Calculated properties

Al3 Mn1 Ni2 [P4/mmm, #123]; SOGGA; net spin moment: 0.3 μB per atom